Calculated properties

the (1 1 0) tetragonal KPN2 surface (space group I-42d, No. 122) was studied in r2SCAN+rVV10, where its ionisation potential from a semi-local functional equals 4.35 eV and its E_vac − E_CBM (semilocal DFT) equals -0.06 eV.
the (0 0 1) orthorhombic Cs3CO3Cl surface (space group Pnma, No. 62) was studied in r2SCAN+rVV10, where its ionisation potential from a semi-local functional equals 3.86 eV and its E_vac − E_CBM (semilocal DFT) equals 0.66 eV.
Within r2SCAN+rVV10, the (01-12) surface of ilmenite NaBiO3 (space group R-3) (against: water) is found to have an ionisation potential from a semi-local functional of 7.36 eV and an E_vac − E_CBM (semilocal DFT) of 5.64 eV.
the (0 1 0) β-LiAsSe2 surface (atoms: as cut) was studied in r2SCAN+rVV10, where its ionisation potential from a semi-local functional equals 4.88 eV and its E_vac − E_CBM (semilocal DFT) equals 4.26 eV.
Within r²SCAN, the (0 0 1) K2NiF4-type Ca2SiO4 surface is found to have an ionisation potential from a semi-local functional of 4.08 eV and an E_vac − E_CBM (semilocal DFT) of -0.85 eV.
Within r2SCAN+rVV10, the (01-12) rhombohedral Hf3Li4S8 surface (space group R-3m, No. 166) (against: Si) (remark: from the mean of two faces 0.6 eV apart) is found to have an ionisation potential from a semi-local functional of 6.03 eV and an E_vac − E_CBM (semilocal DFT) of 4.45 eV.
Within r2SCAN+rVV10, the (0 1 0) orthorhombic Tl2Li2GeTe4 surface (space group Ibam, No. 72) (atoms: as cut) is found to have an ionisation potential from a semi-local functional of 3.78 eV and an E_vac − E_CBM (semilocal DFT) of 3.17 eV.
the (2 0 -3) triclinic ZnCu2SiSe2S2 surface (space group P1, No. 1) was studied in r2SCAN+rVV10, where its ionisation potential from a semi-local functional equals 5.44 eV and its E_vac − E_CBM (semilocal DFT) equals 3.87 eV.
The (010) surface of Mg2CdS3 (space group Cc) (atoms: as cut, against: GaAs) was studied in r2SCAN+rVV10, where its ionisation potential from a semi-local functional equals 5.66 eV and its E_vac − E_CBM (semilocal DFT) equals 2.58 eV.
Within r2SCAN+rVV10, the (10-10) trigonal K3TlTe2O6 surface (space group P-3, No. 147) is found to have an ionisation potential from a semi-local functional of 4.16 eV and an E_vac − E_CBM (semilocal DFT) of 1.15 eV.
Within r²SCAN, the (1 1 -1) α-Mo3Gd2O12 surface (atoms: as cut, against: GaAs) is found to have an ionisation potential from a semi-local functional of 9.79 eV, an E_vac − E_CBM (semilocal DFT) of 6.17 eV, a conduction band offset relative to GaAs (semilocal DFT) of -2.01 eV, an E_v(GaAs) − E_v at the semilocal DFT level of 4.68 eV and a limiting barrier height for carriers from GaAs without a hybrid functional of -2.01 eV.
Within r²SCAN, the (1 0 0) monoclinic GaSiO3 surface (space group C2/c, No. 15) is found to have an ionisation potential from a semi-local functional of 5.57 eV and an E_vac − E_CBM (semilocal DFT) of 2.04 eV.